Computed values

[r²SCAN+rVV10] In₃ZnZr₂ [I4̄m2]: calculated band gap = 0.00 eV
[r²SCAN] Cd₃Ba₄Na [P4/mmm]: r2SCAN square-wire resistivity ρ (w = 8 nm, T = 300 K) = 69.6 uOhm cm
[G0W0 from r²SCAN (with r²SCAN's spin-orbit coupling added)] La₅C₂I₉ [P1̄]: calculated direct QP gap (G₀W₀+SOC) = 2.45 eV, lowest direct bandgap relative to the fundamental bandgap (one-shot GW with spin-orbit interaction) = 0.02 eV
[GGA-PBEsol] Hf₃Si₂ [P4/mbm]: electrical resistivity of a square nanowire 8 nm wide at room temperature = 36.7 uOhm cm
[Boltzmann equation in r²SCAN+U] wolframite-type MnMoO4 [P2/c]: wave-like tunneling fraction of the lattice thermal conductivity at room temperature from the Boltzmann transport equation with r2SCAN+U = 8.00 %, mean relative phonon linewidth at room temperature (r2SCAN+U) = 2.4 %
[HSE] V₃GaO₈ [Cm] (remark: without scattering by spins): aa component of the lattice thermal conductivity tensor at room temperature (phonon Boltzmann equation, DFT-HSE06) = 3.93 W m⁻¹ K⁻¹, BTE-calculated LTC along the b axis at room temperature using HSE06 = 7.07 W m⁻¹ K⁻¹, lattice part of the thermal conductivity parallel to c at room temperature (Boltzmann transport theory, HSE06 hybrid DFT) = 3.83 W m⁻¹ K⁻¹, direction-averaged LTC in the isotopically pure limit at room temperature (phonon BTE at the HSE06 level) = 4.97 W m⁻¹ K⁻¹, phonon thermal conductivity in the direction of highest conductivity at room temperature from HSE06 Boltzmann transport calculations = 7.07 W m⁻¹ K⁻¹
[HSE06+D3] trilithium arsenide (Li₃As) [P6₃/mmc]: enthalpy of formation = -0.88 eV per atom [experiment: formation enthalpy -340 kJ/mol, or -0.881 eV/atom]
[r²SCAN] Cd₃Ni₂Dy₂ [Cmmm]: bulk modulus B_0 = 71 GPa
[HSE] dysprosium digermanate (Dy₂Ge₂O₇) [C2/m] (remark: 4f levels left out): calculated band gap = 5.85 eV
[BSE on r²SCAN] W₂Ca₂SrBa₃O₁₂ [P1]: X-ray linear dichroism (XLD) at the oxygen K edge = 2.85 Mb, Bethe-Salpeter exciton binding energy E_b of the first O 1s absorption peak = 1.8 eV
[HSE] CuTb₂KTe₄ [Cmcm]: maximum phonon frequency ω_max at Γ (HSE06, no NAC) = 161 cm^-1, HSE06 Raman efficiency of the most intense line above 50 cm⁻¹ = 480.9 10⁻⁹ per cm and steradian, total Raman dS/dΩ (HSE06, non-LO modes with ω > 50 cm⁻¹) = 2152.2 10⁻⁹ per cm and steradian, integrated intensity of the strongest Raman mode normalized to the total spectral area, calculated with HSE06 = 22 %
[PBEsol, on the structure from r²SCAN] MnMg₃Te₄ [P4̄m2]: electronic part of the relative permittivity from the PBEsol functional = 6.34